Simulation summary

a-In-Ga-O (cation ratio In:Ga = 1:2), O atom (bonded to 3 Ga at 1.89 to 1.96 Å), quenched structure 4, no defects / r2SCAN (remark: such values missed their lab check; a learned potential made the glass) / quadrupole coupling C_Q of ¹⁷O 5.87 MHz / field-gradient asymmetry η 0.37
a-In-Zn-O (cation ratio In:Zn = 1:5), O atom (bonded to 1 In and 3 Zn; 3.65 Å from the defect) at interstitial H (charge -1; as H on metal; nearest metals Zn at 1.7 Å, Zn at 1.7 Å, Zn at 2.9 Å, Zn at 3.1 Å and Zn at 3.2 Å) / r2SCAN (remark: such values missed their lab check; a learned potential made the glass; usually not the lowest form at this charge) / quadrupole coupling C_Q of ¹⁷O -2.67 MHz / field-gradient asymmetry η 0.07